{"compound": "Mn2PdN", "space_group": "No. 12", "method": "DFT (r2SCAN)", "density of states N(E) averaged over approximately E_F ± 0.4 eV [states/eV per atom]": 0.413, "largest atomic spin magnetic moment [μB]": 3.598}
{"compound": "TaMoN", "space_group": "No. 129", "method": "r2SCAN+SOC", "density of states N(E) averaged over approximately E_F ± 0.4 eV [states/eV per atom]": 0.268}
{"compound": "Ca2Pd9Sb4", "space_group": "P-3m1", "system": "neutral Ca vacancy, 45-atom cell", "method": "DFT (r2SCAN)", "density of states N(E) averaged over approximately E_F ± 0.4 eV [states/eV per atom]": 0.458}
{"compound": "Ti3TaC", "space_group": "C2/m", "system": "neutral Ti vacancy (13-fold site), 30-atom cell", "method": "hybrid DFT (HSE06)", "density of states N(E) averaged over approximately E_F ± 0.4 eV [states/eV per atom]": 0.621}